DFT results

According to ωB97X-D3(BJ), the gas-phase protolysis Ga(CH3)3 + HBr → Ga(CH3)2Br + CH4 has a Ga-Br distance (new bond in the first product) of 2.31 Å, a Ga-Br Mayer bond order (new bond in the first product) of 1.02, a Hirshfeld charge on the Ga in the first product of 0.50 e, a H-C distance (new bond in the second product) of 1.10 Å and a H-C Mayer bond order (new bond in the second product) of 1.00.